## SrGa2B2O7 (R32), Ge substituting for Ga, 25% Ge
TASK results
remark: doubtful
total spin moment ms of the cell: 1 Bohr magnetons

## zircon-type VGdO4, Ba_{Gd}, 1 in 6
r2SCAN results
total spin moment ms of the cell: 34 Bohr magnetons
maximum local spin moment: 6.940 Bohr magnetons

## SnCdAg2S3Se (Cm), Co_{Ag}, 1 in 8
PBEsol results
remark: doubtful: the moment doesn't fit the electron count, so bands are partly filled on this k-mesh
total spin moment ms of the cell: 2.167 Bohr magnetons
maximum local spin moment: 1.720 Bohr magnetons

## SiO2 (P1), Nb substituting for Si (site 2 of 4), 5% Nb
r2SCAN results
total spin moment ms of the cell: 1 Bohr magnetons

## Cr2Ag2SiS6 (C2/m), I_{S} (3-fold site), 1 in 18
WC results
remark: not the ground state
total spin moment ms of the cell: 17 Bohr magnetons
maximum local spin moment: 2.736 Bohr magnetons

## Mg3Sc4Rh (P4/mmm), neutral Sc vacancy (12-fold site), 32-atom cell
MS0 results
remark: doubtful: a missing or small moment may come from starting with too little spin, or none
total spin moment ms of the cell: 0.006 Bohr magnetons
maximum local spin moment: 0.006 Bohr magnetons

## Pt2V2S3Se5 (Cm), Te_{S} (site 2 of 3), 1 in 6
LDA results
remark: doubtful: the moment doesn't fit the electron count, so bands are partly filled on this k-mesh
total spin moment ms of the cell: 3.648 Bohr magnetons
maximum local spin moment: 0.991 Bohr magnetons

## AlCoF6 (R-3), Hg_{Al}, 1 in 4
HSE06 results
total spin moment ms of the cell: 15 Bohr magnetons
maximum local spin moment: 3.355 Bohr magnetons

## CuC2N3 (Cmcm), Sn_{Cu}, 1 in 6
LDA results
remark: doubtful
total spin moment ms of the cell: 0.002 Bohr magnetons
maximum local spin moment: 0.001 Bohr magnetons

## TiHfGe2O8 (Imm2), V_{Ge}⁰ (site 1 of 2), 24-atom cell
LDA results
remark: doubtful: the moment doesn't fit the electron count, so bands are partly filled on this k-mesh
total spin moment ms of the cell: 2.339 Bohr magnetons
maximum local spin moment: 0.396 Bohr magnetons

## CdIn2O4 (I41/amd), Tl substituting for Cd, 1 in 4
PBEsol results
remark: doubtful
total spin moment ms of the cell: 0.104 Bohr magnetons
maximum local spin moment: 0.015 Bohr magnetons

## ordered Zn0.5Cd0.5Te (P3m1), In_{Cd} (site 2 of 3), 16.7% In
r2SCAN results
remark: doubtful: the moment doesn't fit the electron count, so bands are partly filled on this k-mesh
total spin moment ms of the cell: 0.898 Bohr magnetons
maximum local spin moment: 0.187 Bohr magnetons